Computed values

Calculations on Ce3Ta2N6 [I4/mmm] with r2SCAN meta-GGA yield a bulk modulus K of 168 GPa.
With r2SCAN meta-GGA, we obtain for Al(HF2)F2 [R3] a bulk modulus K of 30 GPa.